Computed values

Q: What does ωB97M-V/C-PCM//B3LYP-D4 give for aqueous-phase Si–H bond breaking induced by F⁻ in the Si(SiH3)(OH)2–H cluster representing Si (extra explicit waters: 3, etchant: 1 M, mechanism: associative) (remark: this method missed its lab check)?
A: The Gibbs free energy of association of the separated reactants into the reactant complex at 25 °C is 9.8 kJ mol⁻¹, the G_rel of the 1st TS (forming Si–F bond, 25 °C, zero at separated reactants) is 32.0 kJ mol⁻¹, the G_rel of the 1st intermediate (adduct, T = 25 °C, referenced to separated reactants) is 20.3 kJ mol⁻¹, the ΔG‡(TS2) with respect to the separated reactants for Si–H bond scission at 25 °C is 54.5 kJ mol⁻¹, the Gibbs free energy of the second intermediate (bond cleaved, new group on the central atom) relative to the separated reactants at 25 °C is 47.3 kJ mol⁻¹ and the G(TS3, H transfer) − G(isolated reactants) at 25 °C is 57.5 kJ mol⁻¹.

Task: estimate the rev-vdW-DF2 result for MoO2Cl2 adsorbed on the Si-terminated (112) surface of tetragonal MoSi2 precovered with Si at 16.9 nm⁻² (1.24 nm² surface supercell) (remark: the surface itself rearranges; the layer rearranges into a lower form than its reference; the layer has a lower arrangement that the search missed).
Answer: Bader charge on the adsorbate (net) -1.29 e, Δφ on adsorption 0.77 eV and wavenumber of the stiffest harmonic adsorbate mode 1000 1/cm